Computed values

When Pb-doped 3C-SiC (F-43m) with 3.12% of the C sites substituted (1.5×10²¹ cm⁻³) (periodic array of neutral dopants, at the undoped r2SCAN lattice, no spin-orbit coupling) is calculated with TASK on r²SCAN geometries (remark: not checked against measurements; the valence band edge is ill-defined), the calculated mean energy of the lowest impurity band in the gap (above the valence band edge) is 0.74 eV, the calculated bottom of the lowest impurity band in the gap (above the valence band edge) is 0.57 eV, the calculated top of the lowest impurity band in the gap (above the valence band edge) is 1.30 eV, the filling of the lowest impurity band in the gap is 100 %, the share on Pb of the lowest impurity band in the gap is 33 % and the share on Pb's neighbors of the lowest impurity band in the gap is 22 %.

We ran TASK on r²SCAN geometries on heavily selenium-doped In2O3 (Ia-3) with 4.17% oxygen-site substitution (1.9×10²¹ cm⁻³) (periodic array of neutral dopants, at the undoped r2SCAN lattice, no spin-orbit coupling) (remark: not checked against measurements) and found that its calculated mean energy of the lowest impurity band in the gap (above the valence band edge) is 0.21 eV, its calculated bottom of the lowest impurity band in the gap (above the valence band edge) is 0.14 eV, its calculated top of the lowest impurity band in the gap (above the valence band edge) is 0.27 eV, its filling of the lowest impurity band in the gap is 100 %, its share on Se of the lowest impurity band in the gap is 26 % and its share on Se's neighbors of the lowest impurity band in the gap is 8 %.

When 4H-SiC (space group P6₃mc) in which Ti replaces 6.25% of the C atoms (3.0×10²¹ cm⁻³) (periodic array of neutral dopants, site beside 4 Si (quasi-cubic), at the undoped r2SCAN lattice, site symmetry m, no spin-orbit coupling) is calculated with HSE06 on r²SCAN geometries (remark: not checked against measurements; the structure may be peculiar to so small a cell), the calculated mean energy of the lowest impurity band in the gap (above the valence band edge) is 0.91 eV, the calculated bottom of the lowest impurity band in the gap (above the valence band edge) is 0.69 eV, the calculated top of the lowest impurity band in the gap (above the valence band edge) is 1.20 eV, the filling of the lowest impurity band in the gap is 100 %, the share on Ti of the lowest impurity band in the gap is 37 % and the share on Ti's neighbors of the lowest impurity band in the gap is 32 %.

When 2H-MoTe2 (P63/mmc) with N on 6.25% of the Te sites (1.6×10²¹ cm⁻³) (bulk layered crystal, periodic array of neutral dopants, at the undoped r2SCAN+rVV10 lattice, no spin-orbit coupling) is calculated with HSE06 on r²SCAN+rVV10 geometries (remark: not checked against measurements), the calculated mean energy of the lowest impurity band in the gap (above the valence band edge) is 0.80 eV, the calculated bottom of the lowest impurity band in the gap (above the valence band edge) is 0.49 eV, the calculated top of the lowest impurity band in the gap (above the valence band edge) is 1.58 eV, the filling of the lowest impurity band in the gap is 50 %, the share on N of the lowest impurity band in the gap is 3 % and the share on N's neighbors of the lowest impurity band in the gap is 65 %.

We ran r²SCAN on R3m-phase InGaZnO4 doped on the Zn site at P/(P + Zn) = 11.1 at.% (1.4×10²¹ P atoms/cm³) (crystal with Ga and Zn in separate layers, periodic array of neutral dopants, at the undoped r2SCAN lattice, site symmetry m, no spin-orbit coupling) (remark: not checked against measurements; the host is distorted throughout the cell; another form is close in energy, and other methods may prefer it; the valence band edge is ill-defined) and found that its calculated mean energy of the lowest impurity band in the gap (above the valence band edge) is 0.14 eV, its calculated bottom of the lowest impurity band in the gap (above the valence band edge) is 0.09 eV, its calculated top of the lowest impurity band in the gap (above the valence band edge) is 0.20 eV, its filling of the lowest impurity band in the gap is 100 %, its share on P of the lowest impurity band in the gap is 0.0 % and its share on P's neighbors of the lowest impurity band in the gap is 27 %.